C15H12CdN4O4 [P-1] | r²SCAN with spin–orbit coupling | band gap E_g including spin-orbit coupling (r2SCAN) 3.41 eV